{"compound": "scandium aluminum nitride (Sc₃Al₂N₄)", "space_group": "P-3m1", "method": "r²SCAN", "shear modulus [GPa]": 122, "Young's modulus [GPa]": 300}
{"compound": "tin osmium selenide (SnOsSe)", "space_group": "Pmn2₁", "system": "no spin", "method": "r²SCAN", "shear modulus [GPa]": 93, "Young's modulus [GPa]": 227}
{"compound": "cobalt aluminum silicide (Co₂AlSi₂)", "space_group": "P-3m1", "method": "r²SCAN", "shear modulus [GPa]": 113, "Young's modulus [GPa]": 285}
{"compound": "sodium calcium scandium oxide (NaCaScO₃)", "space_group": "C2/m", "method": "r²SCAN", "shear modulus [GPa]": 84.3, "Young's modulus [GPa]": 206}
{"compound": "ScFeGe", "space_group": "P-62m", "method": "r²SCAN", "shear modulus [GPa]": 73, "Young's modulus [GPa]": 181}
{"compound": "CsSbTe₂", "space_group": "R-3m", "method": "r2SCAN+rVV10", "shear modulus [GPa]": 17, "Young's modulus [GPa]": 42}
{"compound": "YAu₈In intermetallic", "space_group": "Pm", "method": "PBE", "shear modulus [GPa]": 18.2, "Young's modulus [GPa]": 52}
{"compound": "ThCuGa", "space_group": "P63mc", "method": "r²SCAN", "shear modulus [GPa]": 51.9, "Young's modulus [GPa]": 133}
{"compound": "cerium chromium nitride (Ce₃Cr₂N₆)", "space_group": "I4/mmm", "method": "r²SCAN", "shear modulus [GPa]": 96, "Young's modulus [GPa]": 243}
{"compound": "terbium nickel platinum germanide (TbNiPtGe)", "space_group": "Pna2₁", "method": "PBE", "shear modulus [GPa]": 42, "Young's modulus [GPa]": 114}
{"compound": "orthorhombic NaBF₄", "method": "r²SCAN", "shear modulus [GPa]": 14.3}
{"compound": "Li7MgMoO6F3", "space_group": "P312", "method": "r²SCAN", "shear modulus [GPa]": 64, "Young's modulus [GPa]": 157}
{"compound": "MgNiRhIn intermetallic", "space_group": "F-43m", "method": "r²SCAN", "shear modulus [GPa]": 38, "Young's modulus [GPa]": 105}
{"compound": "Li2CuO2", "space_group": "Immm", "method": "PBE", "shear modulus [GPa]": 44, "Young's modulus [GPa]": 114}
{"compound": "K2NaAlP2", "space_group": "Ibam", "method": "r²SCAN", "shear modulus [GPa]": 18, "Young's modulus [GPa]": 45}
{"compound": "titanium indium boride (Ti₂InB₂)", "space_group": "P-6m2", "method": "r²SCAN", "shear modulus [GPa]": 127.6, "Young's modulus [GPa]": 301}
{"compound": "rubidium thallium mercury bromide (RbTlHg₂Br₆)", "space_group": "P2₁/m", "method": "r2SCAN+rVV10", "shear modulus [GPa]": 7, "Young's modulus [GPa]": 19}
{"compound": "KAgF4", "space_group": "I4/mcm", "method": "r²SCAN", "shear modulus [GPa]": 10, "Young's modulus [GPa]": 26}
{"compound": "K₃Ta₃Si₂O₁₃", "space_group": "P-62m", "method": "r2SCAN+rVV10", "shear modulus [GPa]": 82, "Young's modulus [GPa]": 199}
{"compound": "barium lead germanide (Ba₈PbGe₃)", "space_group": "Pm", "method": "r2SCAN+rVV10", "shear modulus [GPa]": 12, "Young's modulus [GPa]": 32}
{"compound": "ReSbO₆", "space_group": "R-3", "method": "r²SCAN", "shear modulus [GPa]": 93.2, "Young's modulus [GPa]": 195}
{"compound": "RbCuHfTe3", "space_group": "P21/m", "method": "r2SCAN+rVV10", "shear modulus [GPa]": 10, "Young's modulus [GPa]": 26}
{"compound": "hafnium cobalt boride (HfCo₃B₂)", "space_group": "P6/mmm", "method": "PBE", "shear modulus [GPa]": 158, "Young's modulus [GPa]": 394}
{"compound": "CaSi2CN2", "space_group": "Cmc21", "method": "r²SCAN", "shear modulus [GPa]": 125, "Young's modulus [GPa]": 311}
{"compound": "scandium tantalum carbide (Sc₂Ta₃C₅)", "space_group": "R-3m", "method": "PBE", "shear modulus [GPa]": 188.3, "Young's modulus [GPa]": 451}
{"compound": "Ta₂Zn₃Al intermetallic", "space_group": "R-3m", "method": "r²SCAN", "shear modulus [GPa]": 118, "Young's modulus [GPa]": 287}
{"compound": "SnF4", "space_group": "I4/mmm", "method": "r2SCAN+rVV10", "shear modulus [GPa]": 45, "Young's modulus [GPa]": 108}
{"compound": "V8O", "space_group": "P42/mnm", "method": "r²SCAN", "shear modulus [GPa]": 69, "Young's modulus [GPa]": 187}
{"compound": "lithium tantalum nitride (LiTaN₂)", "space_group": "I4₁/amd", "method": "r²SCAN", "shear modulus [GPa]": 133.7, "Young's modulus [GPa]": 331}
{"compound": "KNbV2O8", "space_group": "C2/m", "method": "r2SCAN+rVV10", "shear modulus [GPa]": 19, "Young's modulus [GPa]": 48}
{"compound": "YIrBe intermetallic", "space_group": "Pnma", "method": "r²SCAN", "shear modulus [GPa]": 35, "Young's modulus [GPa]": 94}
{"compound": "TbNiGa intermetallic", "space_group": "Pnma", "method": "PBE", "shear modulus [GPa]": 24.5, "Young's modulus [GPa]": 67}